Simulation summary

Within r²SCAN with spin–orbit coupling, holes in BaSrMgBi2 in Cmc21 (remark: The undoped crystal's own electrons and holes change the coefficient by 10 μV/K or more up to 10¹⁹ per cm³ at 600 K and up to 10¹⁹ at 900 K, and the second set's often at heavier doping and lower temperature too. Those values, of which some even have their sign reversed, hang on the gap, and on giving electrons and holes the same relaxation time. r2SCAN usually makes a gap too narrow. HSE06 gives these bands a gap of 0.32 eV) is found to have a thermoelectric power (TEP) at 600 K with doping of 1e+18 per cubic centimetre of 121 μV/K, a thermoelectric power (TEP) at 600 K with doping of 1e+19 per cubic centimetre of 250 μV/K and a thermoelectric power (TEP) at 600 K with doping of 1e+20 per cubic centimetre of 124 μV/K. Within r²SCAN+rVV10, TlDySe2 in R-3m is found to have a mean on-site interatomic force constant (IFC) for Tl of 26 N/m, a mean on-site interatomic force constant (IFC) for Dy of 117 N/m and a mean on-site interatomic force constant (IFC) for Se of 85 N/m. Within r²SCAN and r²SCAN+rVV10, lutetium thiophosphate (LuPS₄) in #14 is found to have a high-frequency relative permittivity of 4.97, an ionic dielectric constant ε_ion of 2.92, an index of refraction (n) of 2.23, a n_max − n_min of 0.327, a normal-incidence reflectivity from ε_∞ of 0.145 and an optical polarizability of 18.7 Å³ per formula unit. Within DFT (r2SCAN), zinc germanium phosphide (ZnGeP₂) in #115 is found to have an electron polaron coupling constant α of 0.085, a stabilisation energy of the electron polaron of 3.9 meV, an effective mass of the electron polaron of 0.18 m_e, a Fröhlich α (holes) of 0.118, a stabilisation energy of the hole polaron of 5.4 meV and a hole-polaron mass m_pol of 0.33 m_e. Ba₂InSbSe₅ in #36 was studied in r²SCAN+rVV10, where its first-neighbor distance r(In–Se) equals 2.55 Å, its first-neighbor distance r(Sb–Se) equals 2.61 Å and its first-neighbor distance r(Ba–Se) equals 3.25 Å. MgNb₂O₄ in #57 was studied in DFT (r2SCAN) (remark: has imaginary modes; without LO-TO splitting), where its highest-frequency Γ mode without LO–TO splitting equals 728 1/cm. Within HSE06 with spin–orbit coupling, electron transport in magnesium thioaluminate (MgAl₂S₄) in #166 is found to have a maximum power factor per unit relaxation time (PF/τ) for Seebeck magnitudes ≥ 100 μV/K at 300 K of 23 ×10¹⁰ W/(m K² s). LaMg₂VN₄ in #31 was studied in DFT (r2SCAN) (remark: signs depend on the cell's orientation), where its piezoelectric constant e15 equals 0.16 C m⁻², its piezoelectric constant e24 equals 0.67 C m⁻², its piezoelectric constant e31 equals 0.72 C m⁻², its piezoelectric constant e32 equals 0.50 C m⁻² and its piezoelectric constant e33 equals -0.63 C m⁻². gamma-magnesium silver antimonide was studied in r²SCAN+rVV10 (remark: without LO-TO splitting), where its highest-frequency Γ mode without LO–TO splitting equals 177 1/cm. Within DFT (r2SCAN), BaCaLaSbO₆ in #2 is found to have an electron polaron coupling constant α of 2.90, a stabilisation energy of the electron polaron of 165 meV, an effective mass of the electron polaron of 1.3 m_e and a mean energy of the longitudinal polar phonons of 55 meV. IrPTe in #198 (at a temperature of 600 K) was studied in DFT (r2SCAN), where its 50% quantile of the κ_L-weighted phonon frequency distribution equals 87 1/cm and its 90% quantile of the κ_L-weighted phonon frequency distribution equals 125 1/cm. Within HSE06 with spin–orbit coupling, electron transport in SrGe₂O₅ in #2 is found to have a maximum power factor divided by relaxation time at 300 K of 2.4 ×10¹⁰ W/(m K² s), a maximum power factor divided by relaxation time at 600 K of 6.7 ×10¹⁰ W/(m K² s) and a maximum power factor divided by relaxation time at 900 K of 12 ×10¹⁰ W/(m K² s). ScV₂O₆ in #8 was studied in r²SCAN+U and HSE06, where its highest polar LO phonon frequency equals 974 1/cm. BaSrMgTeO₆ in #216 was studied in DFT (r2SCAN), where its k²_max (thickness-shear mode) equals 0.6 %, its maximum effective transverse piezoelectric coefficient e_31,f equals 0.30 C m⁻² and its highest figure of merit for piezoelectric energy harvesting equals 0.6 GPa. Within r²SCAN+rVV10, Sr3US6 in R-3c (at 300 K) is found to have a 50% quantile of the κ_L-weighted phonon frequency distribution of 37 1/cm and a 90% quantile of the κ_L-weighted phonon frequency distribution of 157 1/cm. Within DFT (r2SCAN), T2-MgAl₂C₂ (at a temperature of 600 K) is found to have a lattice thermal conductivity κ_L of an individual 100 nm crystallite along the a axis of 8.3 W/mK, a κ_L along b in a single 100 nm grain of 8.3 W/mK and a phonon thermal conductivity in the c direction inside one 100 nm grain of 5.9 W/mK. Within DFT (r2SCAN), EuIr₄In₂Ge₄ in #121 (at a temperature of 600 K) is found to have a phonon frequency below which 50% of the heat is carried for a grain size of 100 nm of 49 1/cm and a phonon frequency below which 90% of the heat is carried for a grain size of 100 nm of 111 1/cm. Within r²SCAN with spin–orbit coupling, holes in AgZnRhF₆ in #163 (remark: The holes are so heavy that they may hop rather than move in bands, which the calculation assumes) is found to have a thermoelectric power (TEP) at 300 K with doping of 1e+18 per cubic centimetre of 741 μV/K, a thermoelectric power (TEP) at 300 K with doping of 1e+19 per cubic centimetre of 543 μV/K, a thermoelectric power (TEP) at 300 K with doping of 1e+20 per cubic centimetre of 346 μV/K and a thermoelectric power (TEP) at 300 K with doping of 1e+21 per cubic centimetre of 153 μV/K. BaMn₃(PO₄)₃ in #74 (at a temperature of 600 K) was studied in r²SCAN+U, where its lattice thermal conductivity equals 1.8 W/mK, its lattice thermal conductivity without isotope scattering equals 1.8 W/mK, its lattice thermal conductivity at a crystallite size of 100 nm equals 1.6 W/mK, its thermal diffusivity due to phonons equals 0.64 mm²/s, its volumetric specific heat at constant volume equals 2.83 MJ/(m³ K) and its heat-capacity-weighted phonon–phonon linewidth in per cent of frequency equals 4.1. Within hybrid DFT (HSE06), Cu₄SnP₁₀ in #160 is found to have a high-frequency relative permittivity of 12.1, an index of refraction (n) of 3.48, a n_max − n_min of 0.150, a normal-incidence reflectivity from ε_∞ of 0.307 and an optical polarizability of 51.1 Å³ per formula unit. LiNbO3-type PbZnO₃ (at a temperature of 300 K) was studied in DFT (r2SCAN), where its lattice thermal conductivity κ_L of an individual 100 nm crystallite along the a axis equals 3.5 W/mK, its κ_L along b in a single 100 nm grain equals 3.5 W/mK and its phonon thermal conductivity in the c direction inside one 100 nm grain equals 3.5 W/mK. γ2-Mn₅Al₈ in #160 was studied in DFT (r2SCAN), where its first moment of the normalized manganese partial phonon density of states equals 199 1/cm and its first moment of the normalized aluminum partial phonon density of states equals 258 1/cm. V₄Co₅As₅ in #82 was studied in DFT (r2SCAN), where its total (electronic + ionic) dielectric constant equals 33.5. LaAs2P in Pm was studied in r²SCAN with spin–orbit coupling (remark: The undoped crystal's own electrons and holes change the coefficient by 10 μV/K or more up to 10¹⁹ per cm³ at 300 K, up to 10²⁰ at 600 K and up to 10²¹ at 900 K, and the second set's often at heavier doping and lower temperature too. Those values, of which some even have their sign reversed, hang on the overlap, and on giving electrons and holes the same relaxation time. r2SCAN can close a real gap. HSE06 gives these bands no gap), where its Seebeck coefficient S of the undoped material at 300 K equals -13 μV/K, its Seebeck coefficient S of the undoped material at 600 K equals -30 μV/K and its Seebeck coefficient S of the undoped material at 900 K equals -35 μV/K.